## gas-phase electron–FeO$_2$ collision process yielding the FeO⁺ fragment ion, a neutral O atom and 2 free electrons
PBE0-D3(BJ)//ωB97X-D3(BJ) results
remark: not checked against measurements; a ground state's spin is unsure
thermochemical threshold energy at 0 K: 12.38 eV

## Si(CH3)3Cl(ads) on clean Ir(111), coverage 0.98 per nm², reacted: split into SiC3H9 (on Ir) and Cl (on Ir), 1 Si-Cl bond opened
vdW-DF2 results
remark: the same calculation in r2SCAN+rVV10 missed its lab check; other products may be lower
reactive adsorption energy from the gas (negative if exothermic): -0.51 eV

## hafnium dioxide (Pca2$_1$), point defect Al$_\text{Hf}$, charge 0, spin 1/2, about C1 symmetry, nucleus: O with 3 Hf at 2.01 to 2.22 Å, 2.67 Å from the atom with the most spin
HSE06 results
remark: a lower, rearranged state exists; the electron may be partly the host's own
net p spin on the atom (in its PAW sphere): 0.047 electrons

## gas-phase dissociation NHMe → NMe + H, parent molecule: methylaminyl radical
r²SCAN-D4//ωB97X-D3(BJ) results
remark: not checked against measurements
bond dissociation energy at 0 K: 3.50 eV

## 4H-carborundum, F$_\text{C}$-B$_\text{C}$ complex, 4H polytype, charge +2, on the C site with 4 Si at 1.89 Å and the C site with 4 Si at 1.88 to 1.90 Å, atom: Si with 2 C at 1.82 to 1.83 Å and 1 B at 1.84 Å, 1.8 Å from the defect
r2SCAN results
Bader charge of Si (ground state): 2.40 e
change in the Bader charge of Si (from the perfect crystal): -0.34 e

## solid Si12H12O18 (SMILES O1[SiH]2O[SiH]3O[SiH]4O[SiH]1O[SiH]1O[SiH](O2)O[SiH]2O[SiH]5O[SiH](O[SiH](O2)O3)O[SiH](O[SiH](O5)O1)O4), molecular solid, SG Pbca, 8 f.u./cell
r²SCAN-D4//rev-vdW-DF2 results
remark: the same calculation in rev-vdW-DF2 missed its lab check on differences between like compounds
static sublimation energy (no vibrations): 145.2 kJ/mol
sublimation enthalpy at 298 K (estimated as the static energy minus 2RT): 140.3 kJ/mol
D4 dispersion part of the static sublimation energy: 109.7 kJ/mol

## formation of SiF* and an adsorbed hydrogen atom from SiHF* on silicon-terminated C49-type TiSi$_2$(021) (Miller indices for a < c < b)
harmonic transition-state theory on RPBE//rev-vdW-DF2 results
log10 of the forward rate constant in s⁻¹ (200 °C): 10.1
log10 of the forward rate constant in s⁻¹ (300 °C): 10.6
log10 of the forward rate constant in s⁻¹ (400 °C): 11.0
log10 of the backward rate constant in s⁻¹ (300 °C, per site at unit coverages): 6.9

## clean (110) surface of molybdenum, one impact of a neutral 25 eV Ar atom, normally incident, aimed 1.56 Å from one top-layer Mo atom and 1.68 Å from another, substrate temperature 0 K, depths relative to the highest substrate atom, negative above it
r²SCAN molecular dynamics results
remark: one trajectory, not a mean
distance from the projectile to its nearest atom (at 49.7 fs): 1.97 Å
distance from the projectile to its nearest atom (at 118.2 fs): 3.02 Å
distance from the projectile to its nearest atom (at 139.9 fs): 3.34 Å
distance from the projectile to its nearest atom (at 160.2 fs): 3.71 Å
distance from the projectile to its nearest atom (at 199.8 fs): 4.56 Å

## gas-phase reaction Ru(C2H5)Cp(CO)2 + Si(O)(OSiH3)3 → Ru(CH3CH)Cp(CO)2 + Si(OH)(OSiH3)3, second reactant: a molecular model of a non-bridging oxygen, which is an Si-O radical; surface modeled: silica
PBE0-D3(BJ)//ωB97X-D3(BJ) results
remark: not checked against measurements
reaction enthalpy at 298 K: -105.8 kJ/mol

## wurtzite ZnO with Li on 4.17% of the cation sites and Ga on 4.17% of the cation sites, stress-free, one quasi-random Zn44Li2Ga2O48 cell, uniform polarization reversal through the layered hexagonal structure
r²SCAN+rVV10 results
volume per cation site (at the transition state): 22.26 Å³
c/a ratio (at the transition state): 1.304
calculated band gap (at the transition state): 1.35 eV

## vacant N site near the interface of Si$_3$N$_4$ on both polar faces of Al$_{0.25}$Ga$_{0.75}$N, 3.3 Å inside Al$_{0.25}$Ga$_{0.75}$N from its N-polar (000$\bar{1}$) interface with Si$_3$N$_4$ (interface 2), bonded to 1 Al and 3 Ga
HISS results
remark: one site in one model; shallow levels aren't counted
stable charge with the Fermi level at the VBM of Al0.25Ga0.75N: 3 e
stable charge with the Fermi level at the CBM of Al0.25Ga0.75N: -1 e

## an O vacancy near the interface of amorphous SiO2 on amorphous InGaZnO4 (model 2), 1.8 Å into the amorphous SiO2 from interface 2, total charge +2, reaction: H in the O vacancy + H on a nearby anion → the vacancy + H2
r²SCAN + transition-state theory with a kT/h prefactor results
remark: one path at one site in one model; not checked against measurements
log10 of the zero-point-corrected forward rate per second (at 125 °C): -5.0
log10 of the zero-point-corrected forward rate per second (at 400 °C): 2.5
log10 of the zero-point-corrected reverse rate per second (at 125 °C): -2.1
log10 of the zero-point-corrected reverse rate per second (at 400 °C): 4.2

## amorphous Al$_2$O$_3$ with 7.2 OH per 100 Å² of surface, reaction [C4H10Si]H* + MoCl5 → [C4H10Si]MoCl4* + HCl at a full inhibitor layer of butylsilane (bound by SiH3(nBu) + H* → SiC4H11* + H2; 2.7 per nm²), less one molecule per cell,, lateral cell area: 1.11 nm²
HSE06-D3(BJ)//r²SCAN+rVV10 results
remark: not checked against measurements; one patch of a glass that a learned potential made; the slab has a lower form
transition-state energy (relative to the separated reactants): -0.46 eV
activation barrier (from the adsorbed state): 0.98 eV
reaction energy (from the separated reactants to the adsorbed products): -0.97 eV
reaction energy (from the separated reactants to the separated products): -0.64 eV

## gaseous V(vinyl)4
ωB97M-V//PBE0-D3(BJ) results
ground-state spin multiplicity: 2

## zincite (zinc monoxide), point defect Ru$_\text{Zn}$, charge +1, spin 5/2, about C3v symmetry, nucleus: Ru with 4 O at 2.04 to 2.05 Å, part of the defect and with the most spin
HSE06 results
remark: not checked against measurements
quadrupole coupling eQVzz/h of ¹⁰¹Ru: 13.8 MHz
field-gradient asymmetry η: 0.00

## gaseous MnO(OH)2, name: dihydroxooxomanganese
ωB97M-V without VV10//ωB97X-D3(BJ) results
dipole moment: 1.53 D

## the reaction Al(CH3)2Cl2* + ScCl2* → Al(CH3)Cl2* + Sc(CH3)Cl2* on Al/Sc-terminated Al3Sc(111)
r²SCAN+rVV10//rev-vdW-DF2 results
remark: this method puts whole depositions too far uphill
reaction energy (each species adsorbed separately): -0.42 eV

## clean Si(001)-(2×1) under +1.5% biaxial strain, reaction Si2H6(g) → SiH3* + SiH3* (dissociative adsorption; the two halves go to the two atoms of one dimer) at whichever two nearby dimer atoms give the lowest path (bare Si and bare Si), 2.44 nm² slab cell
transition-state theory on r²SCAN+rVV10 results
remark: this method missed its lab check on barriers; a lower path may exist
log10 of the rate constant of crossing the barrier in s⁻¹ (from the adsorbed state, 800 °C): 9.9
log10 of the rate constant of crossing the barrier in s⁻¹ (from the adsorbed state, 1000 °C): 10.4

## amorphous ternary oxide containing gallium and zinc in a mole ratio of 5 to 1, O atom (bonded to 2 Ga and 1 Zn at 1.86 to 2.04 Å) (the higher in coupling of 2 such), quenched sample no. 2, free of defects
HSE06 on r²SCAN geometries results
remark: such values missed their lab check; a learned potential made the glass
quadrupole coupling C_Q of ¹⁷O: 5.77 MHz

## bare Cu(111) substrate, ordered monolayer of the phosphonic acid C18H39O3P (R-PO(OH)2 → RPO3H* + ½ H2, R = octadecyl), 1-molecule cell, 3.64 molecules/nm²
optB88-vdW on rev-vdW-DF2 geometries results
remark: this kind of calculation missed its lab check; such changes were mostly too negative; noisy by about 0.05 eV
change in work function on coating: -0.95 eV

## amorphous In-Ga-Zn-O (In:Ga:Zn = 3:2:1), H atom (neighbours In at 1.80 Å (which has 5 O), In at 2.36 Å (6 O); nearest O at 2.55 and 2.57 Å) at an O vacancy holding one H (charge +1; as H on metal; the missing O was bonded to 2 In and 2 Ga; nearest metals In at 2.0 Å, Ga at 2.3 Å, In at 2.3 Å, Ga at 2.4 Å and In at 2.9 Å)
r2SCAN results
remark: such values missed their lab check, which had only other elements; a learned potential made the glass
quadrupole coupling C_Q of ²H: 0.050 MHz
field-gradient asymmetry η: 0.15

## the reaction Si3H8* → SiH3SiHSiH3* + H* on Si-terminated NbSi2(10-12)
optB88-vdW//rev-vdW-DF2 results
remark: not checked against measurements
reaction energy (each species adsorbed separately): -0.75 eV

## clean GaN(10-10), band of the antisymmetric Ga-N stretch of NH bonded to three Ga (mixed with the skeletal bend at NH bonded to three Ga; 2 modes per cell) at the reacting site after the step H2O(g) → OH* + H* (at two bonded surface atoms (bare Ga and bare N)), lateral cell size 1.3 nm²
PBEsol results
remark: the product may have lower forms; less sure, as it couples to atoms that were held
harmonic wavenumber (intensity-weighted mean): 572 cm-1

## amorphous InGaZnO$_4$ with a low mass density of 4.75 g cm⁻³, O atom (neighbours Ga at 1.82 Å (which has 4 O), In at 2.10 Å (4 O), In at 2.23 Å (5 O); 3.16 Å from the defect) at an O vacancy (charge +2; the missing O was bonded to 1 In and 2 Zn; nearest metals In at 2.3 Å, Zn at 2.5 Å, Zn at 2.8 Å, Ga at 3.2 Å and Ga at 3.4 Å)
HSE06 on r²SCAN geometries results
remark: such values missed their lab check; a learned potential made the glass
quadrupole coupling C_Q of ¹⁷O: 4.46 MHz
field-gradient asymmetry η: 0.28

## Ni(CO)$_2$ adsorbed on the Al/Ni-terminated NiAl(110) surface
rev-vdW-DF2 results
remark: this method missed its lab check
formation energy (against Ni(s), CH4(g), H2O(g) and H2(g)): 3.05 eV

## gas-phase dissociative electron attachment e⁻ + TaCl4(OEt) → TaCl3(OEt) + Cl⁻
ωB97M-V//ωB97X-D3(BJ) results
remark: not checked against measurements
thermochemical threshold energy at 0 K: 0.24 eV

## an adatom of Cr on free-standing monolayer 2H-MoS2
r²SCAN+rVV10 results
most stable charge with Fermi level in mid gap: 1 e

## HBr + Al(OH)$_2$(SbH$_2$)(H$_2$O) → AlBr(OH)$_2$(H$_2$O) + SbH$_3$ (in water), 1 mol dm⁻³ in pure water, undissociated forms, no explicit solvent
DLPNO-CCSD(T)/CBS//B3LYP-D4 plus ωB97M-V/SMD solvation results
remark: checked against only a few measurements
Gibbs energy of reaction at 25 °C: -120.6 kJ/mol

## CH$_3$CHCH$_2$* dissociation to CH$_3$CHCH* + H* at the (0001) surface of ruthenium
rev-vdW-DF2 results
remark: this method missed its lab check
activation barrier from the adsorbed reactant: 0.24 eV
energy of the transition state relative to the gas-phase reactant: -1.21 eV

## Al(CH3CH(CH3)O)(C2H5)2 adsorbed on Al-terminated γ-TiAl(110)
rev-vdW-DF2 results
remark: some starts fell apart, so it may be short-lived
Al-O bond length within the adsorbate: 1.88 Å
C-O bond length within the adsorbate: 1.46 Å

## Hf(MeCp)2Me(OMe) adsorbed on β-Si3N4(0001) with 6.0 F and 6.0 NH per nm², coverage 0.67 per nm², intact
r²SCAN+rVV10 results
net Bader charge on the adsorbate: 0.04 e
vacuum level shift on adsorption: -0.35 eV

## ZnTe (F-43m), N on Te's site next to interstitial H, charge 0, C3v symmetry, local vibrational mode: the 3rd highest of 5, 2-fold degenerate
PBEsol at r²SCAN's lattice results
harmonic wavenumber (64-site cell, one k-point): 477 cm-1